Simulation summary

Within PET-OMat-S (machine-learned potential), the (001) surface of CoWP (space group Pnma) (6.7 Å film) is found to have a surface energy of 2.36 J/m2.
CrB-type CaSi(0 0 1) (space group #63) (13.5 Å thick layer) was studied in rVV10 (remark: doubtful: it includes the strain energy of another functional's geometry), where its surface energy equals 0.84 J/m2.
Within PET-MAD-S 1.6 (machine-learned potential), a (0 1 0) slab of AuCuIn8 intermetallic (space group #21) (6.0 Å thick layer) is found to have a surface energy of 0.50 J/m2.
The (100) surface of MnVP2 (space group Pmn21) (9.2 Å film) was studied in AM05 (remark: doubtful: it includes the strain energy of another functional's geometry), where its surface energy equals 2.18 J/m2.
Within SevenNet-l3i5 (machine-learned potential), a (1 1 0) slab of Ru2CoSn intermetallic (space group #225) (8.8 Å thick layer) is found to have a surface energy of 1.71 J/m2.
A (0 1 0) slab of Ca2GaSn intermetallic (space group #38) (6.8 Å thick layer) was studied in PET-OMat-S (machine-learned potential), where its surface energy equals 0.70 J/m2.
A (10-10) slab of tantalum molybdenum nitride TaMoN2 (space group #164) (4.9 Å thick layer) was studied in LDA, where its surface energy equals 2.39 J/m2.
ordered Mg0.4Cd0.2Zn0.4S(11-20) (space group #160) (5.9 Å thick layer) was studied in r²SCAN+SOC (remark: doubtful: it includes the strain energy of another functional's geometry), where its surface energy equals 0.56 J/m2.
The (10-10) surface of HfZrC2 (space group R-3m) (3.8 Å film) was studied in PBE, where its surface energy equals 2.72 J/m2.
Within PET-OMat-S (machine-learned potential), a (1 0 0) slab of O2Ti(B) (17.5 Å thick layer) is found to have a surface energy of 0.74 J/m2. As measured, TiO2 (rutile, P42/mnm) has a mean surface energy of 2.2 J/m² (anhydrous surface).
rock-salt ClK(1 1 0) (6.6 Å thick layer) was studied in LDA, where its surface energy equals 0.40 J/m2. Measurements on ClK (Fm-3m) find a mean surface energy of 0.11 J/m² (298 K).
Within LAK, a (0 1 0) slab of hafnium tin oxide HfSnO4 (space group #65) (13.6 Å thick layer) (remark: doubtful: it includes the strain energy of another functional's geometry) is found to have a surface energy of 1.39 J/m2.